First-principles data

According to LAK, Mg2Hg3S5 [Imm2, no. 44] (remark: doubtful: it includes the strain energy of another functional's geometry) has a ΔHf of -0.7 eV atom⁻¹.